formula & system & functional & remark & adsorbate-induced shift in the spin moment of the FM slab [μB per molecule] \\
\hline
pristine Co(0001) & ordered monolayer of the phosphonic acid C11H23O3P (R-PO(OH)2 → RPO3H* + ½ H2, R = undec-10-enyl), 4.76 molecules/nm², 1 per cell & r²SCAN+rVV10 on rev-vdW-DF2 geometries & not checked against measurements; uncertain by about 0.2 μB & 0.3 \\